Computed values

[LAK] Sr5Sn3 (I4/mcm), r2SCAN lattice parameters and atomic positions (remark: the structure isn't fully relaxed; its Fermi surface is small, so slight doping could change this greatly): product ρλ of resistivity and mean free path (constant mean free path, along a) = 299 ×10⁻¹⁶ Ω m², product ρλ of resistivity and mean free path (constant mean free path, along c) = 504 ×10⁻¹⁶ Ω m², product ρλ of resistivity and mean free path (constant mean free path, from the conductivity's mean over directions) = 346 ×10⁻¹⁶ Ω m²
[r2SCAN + spin-orbit coupling] CaZnGe (P6_3/mmc), r2SCAN lattice parameters and atomic positions: product ρλ of resistivity and mean free path (constant mean free path, along a) = 147 ×10⁻¹⁶ Ω m², product ρλ of resistivity and mean free path (constant mean free path, along c) = 141 ×10⁻¹⁶ Ω m², product ρλ of resistivity and mean free path (constant mean free path, from the conductivity's mean over directions) = 145 ×10⁻¹⁶ Ω m²
[r2SCAN + spin-orbit coupling] LaRu2As2 (I4/mmm), r2SCAN lattice parameters and atomic positions: product ρλ of resistivity and mean free path (constant mean free path, along a) = 21.9 ×10⁻¹⁶ Ω m², product ρλ of resistivity and mean free path (constant mean free path, along c) = 9.25 ×10⁻¹⁶ Ω m², product ρλ of resistivity and mean free path (constant mean free path, from the conductivity's mean over directions) = 15.0 ×10⁻¹⁶ Ω m²
[HSE06] W2CoB2 (Immm), r2SCAN structure, axes a < b < c: product ρλ of resistivity and mean free path (constant mean free path, along a) = 11.4 ×10⁻¹⁶ Ω m², product ρλ of resistivity and mean free path (constant mean free path, along b) = 7.39 ×10⁻¹⁶ Ω m², product ρλ of resistivity and mean free path (constant mean free path, along c) = 14.5 ×10⁻¹⁶ Ω m², product ρλ of resistivity and mean free path (constant mean free path, from the conductivity's mean over directions) = 10.3 ×10⁻¹⁶ Ω m²
[PBEsol] BiPdTe (P213), r2SCAN structure (remark: without dispersion, so weakly bound layers or chains may lie too far apart): product ρλ of resistivity and mean free path (constant mean free path) = 20.7 ×10⁻¹⁶ Ω m²
[PBEsol] Nb5Ga4 (P63/mcm), r2SCAN structure: product ρλ of resistivity and mean free path (constant mean free path, along a) = 27.1 ×10⁻¹⁶ Ω m², product ρλ of resistivity and mean free path (constant mean free path, along c) = 21.1 ×10⁻¹⁶ Ω m², product ρλ of resistivity and mean free path (constant mean free path, from the conductivity's mean over directions) = 24.7 ×10⁻¹⁶ Ω m²
[HSE06] Ta2Se8I (I422), r2SCAN lattice parameters and atomic positions (remark: without dispersion, so weakly bound layers or chains may lie too far apart; this method found a gap on its coarse mesh, which may be false): product ρλ of resistivity and mean free path (constant mean free path, along a) = 3990 ×10⁻¹⁶ Ω m², product ρλ of resistivity and mean free path (constant mean free path, along c) = 40.3 ×10⁻¹⁶ Ω m², product ρλ of resistivity and mean free path (constant mean free path, from the conductivity's mean over directions) = 119 ×10⁻¹⁶ Ω m²
[LAK] HfOsSi (P-62m), r2SCAN lattice parameters and atomic positions: product ρλ of resistivity and mean free path (constant mean free path, along a) = 34.3 ×10⁻¹⁶ Ω m², product ρλ of resistivity and mean free path (constant mean free path, along c) = 6.88 ×10⁻¹⁶ Ω m², product ρλ of resistivity and mean free path (constant mean free path, from the conductivity's mean over directions) = 14.7 ×10⁻¹⁶ Ω m²
[r²SCAN] Ca4In2N (I4_1/amd), r2SCAN lattice parameters and atomic positions: product ρλ of resistivity and mean free path (constant mean free path, along a) = 27.5 ×10⁻¹⁶ Ω m², product ρλ of resistivity and mean free path (constant mean free path, along c) = 130 ×10⁻¹⁶ Ω m², product ρλ of resistivity and mean free path (constant mean free path, from the conductivity's mean over directions) = 37.3 ×10⁻¹⁶ Ω m²
[PBEsol] Zr2Rh (I4/mcm), r2SCAN lattice parameters and atomic positions (remark: the lattice has imaginary phonons at 295 K in one or more functionals): product ρλ of resistivity and mean free path (constant mean free path, along a) = 10.5 ×10⁻¹⁶ Ω m², product ρλ of resistivity and mean free path (constant mean free path, along c) = 11.5 ×10⁻¹⁶ Ω m², product ρλ of resistivity and mean free path (constant mean free path, from the conductivity's mean over directions) = 10.8 ×10⁻¹⁶ Ω m²
[PBEsol] LaRhGe3 (I4mm), r2SCAN lattice parameters and atomic positions: product ρλ of resistivity and mean free path (constant mean free path, along a) = 19.9 ×10⁻¹⁶ Ω m², product ρλ of resistivity and mean free path (constant mean free path, along c) = 18.4 ×10⁻¹⁶ Ω m², product ρλ of resistivity and mean free path (constant mean free path, from the conductivity's mean over directions) = 19.4 ×10⁻¹⁶ Ω m²
[LAK] CuAuSn (I4/mmm), r2SCAN lattice parameters and atomic positions: product ρλ of resistivity and mean free path (constant mean free path, along a) = 9.46 ×10⁻¹⁶ Ω m², product ρλ of resistivity and mean free path (constant mean free path, along c) = 16.8 ×10⁻¹⁶ Ω m², product ρλ of resistivity and mean free path (constant mean free path, from the conductivity's mean over directions) = 11.1 ×10⁻¹⁶ Ω m²
[RPBE] θ-CuGa2 (P4/mmm) (remark: not checked against measurements): product ρλ of resistivity and mean free path (constant mean free path, along a) = 9.10 ×10⁻¹⁶ Ω m², product ρλ of resistivity and mean free path (constant mean free path, along c) = 11.0 ×10⁻¹⁶ Ω m², product ρλ of resistivity and mean free path (constant mean free path, averaged over directions) = 9.66 ×10⁻¹⁶ Ω m²
[HSE06] Sc4NCl6 (Pbam), DFT-r2SCAN optimised structure, c_0 < a_0 < b_0: product ρλ of resistivity and mean free path (constant mean free path, along a) = 843 ×10⁻¹⁶ Ω m², product ρλ of resistivity and mean free path (constant mean free path, along b) = 843 ×10⁻¹⁶ Ω m², product ρλ of resistivity and mean free path (constant mean free path, along c) = 16.1 ×10⁻¹⁶ Ω m², product ρλ of resistivity and mean free path (constant mean free path, from the conductivity's mean over directions) = 46.5 ×10⁻¹⁶ Ω m²
[HSE06] Sr3In11 (Immm), relaxed using the r2SCAN functional, a the shortest axis and c the longest: product ρλ of resistivity and mean free path (constant mean free path, along a) = 18.7 ×10⁻¹⁶ Ω m², product ρλ of resistivity and mean free path (constant mean free path, along b) = 24.8 ×10⁻¹⁶ Ω m², product ρλ of resistivity and mean free path (constant mean free path, along c) = 20.4 ×10⁻¹⁶ Ω m², product ρλ of resistivity and mean free path (constant mean free path, from the conductivity's mean over directions) = 21.0 ×10⁻¹⁶ Ω m²
[PBEsol] palladium hydride (Fm-3m), r2SCAN lattice parameters and atomic positions (remark: the lattice has imaginary phonons at 295 K in one or more functionals): product ρλ of resistivity and mean free path (constant mean free path) = 8.87 ×10⁻¹⁶ Ω m²
[PBEsol] L12 Pt3Sn, r2SCAN lattice parameters and atomic positions (remark: the lattice has imaginary phonons at 295 K in one or more functionals): product ρλ of resistivity and mean free path (constant mean free path) = 31.6 ×10⁻¹⁶ Ω m²
[LAK] LaAuSn (P6_3mc), r2SCAN lattice parameters and atomic positions (remark: its Fermi surface is small, so slight doping could change this greatly): product ρλ of resistivity and mean free path (constant mean free path, along a) = 206 ×10⁻¹⁶ Ω m², product ρλ of resistivity and mean free path (constant mean free path, along c) = 315 ×10⁻¹⁶ Ω m², product ρλ of resistivity and mean free path (constant mean free path, from the conductivity's mean over directions) = 233 ×10⁻¹⁶ Ω m²
[r2SCAN + spin-orbit coupling] LaRh3 (R-3m), r2SCAN structure: product ρλ of resistivity and mean free path (constant mean free path, along a) = 11.8 ×10⁻¹⁶ Ω m², product ρλ of resistivity and mean free path (constant mean free path, along c) = 14.8 ×10⁻¹⁶ Ω m², product ρλ of resistivity and mean free path (constant mean free path, from the conductivity's mean over directions) = 12.6 ×10⁻¹⁶ Ω m²
[HSE06] Ca7Ni4Sn13 (P4/m), r2SCAN structure: product ρλ of resistivity and mean free path (constant mean free path, along a) = 47.8 ×10⁻¹⁶ Ω m², product ρλ of resistivity and mean free path (constant mean free path, along c) = 16.2 ×10⁻¹⁶ Ω m², product ρλ of resistivity and mean free path (constant mean free path, from the conductivity's mean over directions) = 29.0 ×10⁻¹⁶ Ω m²
[HSE06] LaAu2Si2 (I4/mmm), r2SCAN structure: product ρλ of resistivity and mean free path (constant mean free path, along a) = 18.1 ×10⁻¹⁶ Ω m², product ρλ of resistivity and mean free path (constant mean free path, along c) = 16.2 ×10⁻¹⁶ Ω m², product ρλ of resistivity and mean free path (constant mean free path, from the conductivity's mean over directions) = 17.4 ×10⁻¹⁶ Ω m²
[r²SCAN] BaPd2Bi2 (P21/m), r2SCAN structure, axes b < a < c (remark: without dispersion, so weakly bound layers or chains may lie too far apart): product ρλ of resistivity and mean free path (constant mean free path, from the conductivity's mean over directions) = 18.7 ×10⁻¹⁶ Ω m²
[HSE06] LuB2C (Pbam), r2SCAN structure, axes c < a < b: product ρλ of resistivity and mean free path (constant mean free path, along a) = 21.2 ×10⁻¹⁶ Ω m², product ρλ of resistivity and mean free path (constant mean free path, along b) = 28.3 ×10⁻¹⁶ Ω m², product ρλ of resistivity and mean free path (constant mean free path, along c) = 12.8 ×10⁻¹⁶ Ω m², product ρλ of resistivity and mean free path (constant mean free path, from the conductivity's mean over directions) = 18.6 ×10⁻¹⁶ Ω m²
[LAK] CaMo6S8 (R-3), r2SCAN structure: product ρλ of resistivity and mean free path (constant mean free path, along a) = 41.7 ×10⁻¹⁶ Ω m², product ρλ of resistivity and mean free path (constant mean free path, along c) = 28.8 ×10⁻¹⁶ Ω m², product ρλ of resistivity and mean free path (constant mean free path, from the conductivity's mean over directions) = 36.3 ×10⁻¹⁶ Ω m²
[r2SCAN + spin-orbit coupling] antifluorite diiridium phosphide (remark: not checked against measurements; the lattice has imaginary phonons at 295 K in one or more functionals): product ρλ of resistivity and mean free path (constant mean free path) = 9.42 ×10⁻¹⁶ Ω m²
[r²SCAN] La2Pd2In (P4/mbm), r2SCAN structure: product ρλ of resistivity and mean free path (constant mean free path, along a) = 18.1 ×10⁻¹⁶ Ω m², product ρλ of resistivity and mean free path (constant mean free path, along c) = 17.8 ×10⁻¹⁶ Ω m², product ρλ of resistivity and mean free path (constant mean free path, from the conductivity's mean over directions) = 18.0 ×10⁻¹⁶ Ω m²
[PBEsol] FeSi-type RhSn, r2SCAN lattice parameters and atomic positions: product ρλ of resistivity and mean free path (constant mean free path) = 46.3 ×10⁻¹⁶ Ω m²
[r²SCAN] mitrofanovite Pt3Te4, r2SCAN lattice parameters and atomic positions (remark: without dispersion, so weakly bound layers or chains may lie too far apart): product ρλ of resistivity and mean free path (constant mean free path, along a) = 17.0 ×10⁻¹⁶ Ω m², product ρλ of resistivity and mean free path (constant mean free path, along c) = 47.1 ×10⁻¹⁶ Ω m², product ρλ of resistivity and mean free path (constant mean free path, from the conductivity's mean over directions) = 21.6 ×10⁻¹⁶ Ω m²
[HSE06] Re3B (Cmcm), r2SCAN-relaxed structure, a < c < b: product ρλ of resistivity and mean free path (constant mean free path, along a) = 7.34 ×10⁻¹⁶ Ω m², product ρλ of resistivity and mean free path (constant mean free path, along b) = 16.5 ×10⁻¹⁶ Ω m², product ρλ of resistivity and mean free path (constant mean free path, along c) = 8.29 ×10⁻¹⁶ Ω m², product ρλ of resistivity and mean free path (constant mean free path, from the conductivity's mean over directions) = 9.45 ×10⁻¹⁶ Ω m²
[HSE06] HfRuGe (P-62m), r2SCAN structure: product ρλ of resistivity and mean free path (constant mean free path, along a) = 69.3 ×10⁻¹⁶ Ω m², product ρλ of resistivity and mean free path (constant mean free path, along c) = 7.03 ×10⁻¹⁶ Ω m², product ρλ of resistivity and mean free path (constant mean free path, from the conductivity's mean over directions) = 17.5 ×10⁻¹⁶ Ω m²
[LAK] D019 MoRh3 (P63/mmc) (remark: not checked against measurements): product ρλ of resistivity and mean free path (constant mean free path, along a) = 9.86 ×10⁻¹⁶ Ω m², product ρλ of resistivity and mean free path (constant mean free path, along c) = 7.61 ×10⁻¹⁶ Ω m², product ρλ of resistivity and mean free path (constant mean free path, averaged over directions) = 8.97 ×10⁻¹⁶ Ω m²
[r2SCAN + spin-orbit coupling] La3Pt4 (R-3), r2SCAN lattice parameters and atomic positions: product ρλ of resistivity and mean free path (constant mean free path, along a) = 43.2 ×10⁻¹⁶ Ω m², product ρλ of resistivity and mean free path (constant mean free path, along c) = 21.1 ×10⁻¹⁶ Ω m², product ρλ of resistivity and mean free path (constant mean free path, from the conductivity's mean over directions) = 32.0 ×10⁻¹⁶ Ω m²